compound, symmetry, case, theory, remark, result
gallium phosphide, F-43m, "In on Ga's site at the P core of the perfect 60° dislocation, Burgers vector 1/2⟨110⟩, line along ⟨110⟩, glide plane (111), core structure: glide set, with a 5/7 ring and a single period, one defect per 15.4 Å of line", dielectric-dependent r2SCAN hybrid on r2SCAN geometries, the same calculation in r2SCAN missed its lab check in Si, "segregation energy to the dislocation for charge state 0, sign chosen so that positive means attraction 0.57 eV"
glassy Zr2Al2O7, -, "one Kr atom, at one supercell's bottleneck, with a closest Kr–O contact of 2.47 Å and its centre 1.89 Å from the nearest atom of the empty host", rev-vdW-DF2 on r2SCAN+rVV10 geometries, not checked against measurements; a learned potential made the glass; bonds of the glass change; a lower path may be missing, "activation energy for permeation, from the gas phase to the top of the easiest path through the glass 6.20 eV; diffusion energy barrier ΔE_diff (top of the easiest pathway through the glass, with the lowest-energy site as zero) 4.34 eV"
CH3CC adsorbed on Al-terminated NiAl(100), -, -, rev-vdW-DF2, -, shortest adsorbate-to-substrate C–Al bond distance 1.99 angstrom; shortest adsorbate-to-substrate C–Ni bond distance 2.19 angstrom; longest intra-adsorbate C-C bond length 1.51 angstrom; d(C–H) in the adsorbate 1.10 angstrom
amorphous In-Zn oxide (In:Zn = 2:1), -, "O atom (bonded to 3 In and 1 Zn at 2.05 to 2.17 Å), defect-free, quenched sample 3", LAK on r2SCAN geometries, such values missed their lab check; a learned potential made the glass, ¹⁷O quadrupolar coupling constant C_Q 1.58 MHz
amorphous phase of In-Ga-Zn-O with 1:4:1 cation stoichiometry, -, "Ga atom (bonded to 4 O; to 5 O without the defect; 2.34 Å from the defect) at interstitial H (charge -1; as a hydroxyl; nearest metals Ga at 2.3 Å, Ga at 2.5 Å, Ga at 2.5 Å, Ga at 2.6 Å and Ga at 2.7 Å)", LAK on r2SCAN geometries, "such values missed their lab check; a learned potential made the glass; it may ionize in a larger cell; metals trap two of the electrons, and in HSE06 such forms are almost never as stable as charge +1", NQCC C_Q for Ga-71 -26.1 MHz
cubic diamond (carbon), -, "substitutional Co dopant (Co_C), charge 0, spin 1/2, about C2v symmetry, nucleus: C with 3 C at 1.51 to 1.52 Å and 1 Co at 1.75 Å, 1.75 Å from the atom with the most spin, mean of 2 alike", HSE06, -, isotropic ¹³C hyperfine coupling constant -18.4 MHz; ¹³C anisotropic hyperfine parameter b (A∥ = a + 2b) -1.98 MHz; integrated spin magnetization in the atom's Voronoi volume -0.019 electrons; s-orbital spin population in the atom's PAW sphere -0.003 electrons; p-orbital spin population in the atom's PAW sphere -0.021 electrons
amorphous HfO2 on amorphous InGa3Zn2O8, -, Ga atom (bonded to 3 O at 1.80 to 1.95 Å and 1 N at 1.92 Å; bonded to the added N; 1.9 Å into the amorphous InGa3Zn2O8 from the interface) at an O vacancy with 2 N in place of 2 O beside it (charge +6; 0.5 Å into the amorphous InGa3Zn2O8 from the interface) in a stack, HSE06 ΔSCF, atoms' shifts narrowly missed their lab check; one small model of the interface; includes a wider rearrangement of the stack; an unsure alignment; atoms move off their sites; the defect has rebonded away from its first site, core-level shift (CLS) of Ga 2p from its mean binding energy inside the pristine (defect-free) amorphous InGa3Zn2O8 0.58 eV
"Ge(100)-(2×1) with every dimer capped by one OH and one H, the OH groups aligned on one side of the row", -, "C atom (in C5H5Mg; bonded to H, 2 C and Mg; one of 5 alike) of the adsorbed product of the step O-H* + MgCp2 → O-Mg(C5H5)* + CpH, θ = 0.78 nm⁻²", r2SCAN ΔSCF on r2SCAN+rVV10 geometries, not checked against measurements; the product may have lower forms, "C 1s core-level shift with respect to C bound to H, 2 C and Mg in gas-phase magnesocene -1.36 eV; C 1s initial-state shift with respect to C bound to H, 2 C and Mg in the gas-phase MgCp2 molecule -0.16 eV; final-state component of the C 1s core-level shift (CLS) vs. C bonded to H, 2 C and Mg in gas-phase magnesocene -1.20 eV"
"bare, unpassivated (-111) surface of the monoclinic polymorph of ZrO2", -, "Si atom (in C3H9Si; bonded to 3 C, and to O of the surface) of reacted SiMe3(OMe) (split into C3H9Si (on O) and CH3O (on Zr)), θ = 0.75 nm⁻²", PBEsol ΔSCF on r2SCAN+rVV10 geometries, "its lab check passed, but had no case like this; other products may be lower", BE(Si 2p3/2) relative to E_vac of the surface prior to adsorption (single-line experimental calibration) 105.95 eV
"BCl3/F-covered AlN(0001), 3 F per 4 top Al", -, "molecular adsorption, coverage 1.00 nm⁻²", r2SCAN+rVV10, not checked against measurements; the slab has an unscreened polarization field; a bond of the surface opens, "energy of adsorption, negative when adsorption is favorable -2.12 eV"
alpha-quartz SiO2, P3221, "Al on Si's site next to interstitial Na, charge +1, spin 1/2, about C1 symmetry, nucleus: Al with 4 O at 1.68 to 1.81 Å, part of the defect, 1.81 Å from the atom with the most spin", r2SCAN on HSE06 geometries, "HSE06, which gave the structure, may spread the hole too far", e²qQ/h of ²⁷Al 11.9 MHz; integrated spin magnetization in the atom's Voronoi volume -0.012 electrons
amorphous ternary oxide containing indium and gallium in a mole ratio of 1 to 5, -, "Ga atom (bonded to 4 O; 3.55 Å from the defect) at an O vacancy holding one H (charge -1; as H on metal; the missing O was bonded to 1 In and 2 Ga; nearest metals Ga at 1.3 Å, Ga at 1.8 Å, In at 2.4 Å, Ga at 3.1 Å and Ga at 3.6 Å)", HSE06 on r2SCAN geometries, "such values missed their lab check; a learned potential made the glass; the structure isn't a minimum in HSE06; it may ionize in a larger cell; metals trap two of the electrons, and in HSE06 such forms are almost never as stable as charge +1", NQCC C_Q for Ga-71 21.7 MHz
gallium arsenide, -, "Ru at an interstitial site (Ru_i), N↑ − N↓ equivalent to 0 μB at q = +2 and 1 μB at q = +1", DD-r2SCAN, -, configuration-coordinate difference ΔQ between the q = +2 and q = +1 equilibrium geometries 2.95 amu^½ Å; maximum atomic displacement between charge states +2 and +1 0.14 angstrom
argutite (germania), -, "Ru substitutional on Ge (Ru_Ge), charge 0, spin 1, about D2h symmetry, nucleus: Ru with 6 O at 1.95 Å, part of the defect and with the most spin", PBEsol on HSE06 geometries, -, integrated spin magnetization in the atom's Voronoi volume 1.325 electrons
"gas-phase protonolysis of (EtCp)Rh(CO)2 by HCl, giving RhCl(CO)2 and EtCpH", -, EtCpH: 1-ethylcyclopentadiene, r2SCAN-D4//ωB97X-D3(BJ), the same calculation in ωB97M-V missed its lab check on transition metals' reaction enthalpies, Δ_rH(298 K) 99.6 kJ mol⁻¹
reaction Al(iPr-amd)I2* → AlI2* + iPr-amd* on Al/Cu-terminated η2-CuAl(001) (axes b < c < a), -, "iPr-amd: N,N'-diisopropylacetamidinate", optB88-vdW//rev-vdW-DF2, the same calculation in rev-vdW-DF2 missed its lab check, "forward barrier E_a,fwd, referenced to the adsorbed reactant 0.40 eV; apparent activation energy relative to the gas-phase reactant -1.76 eV"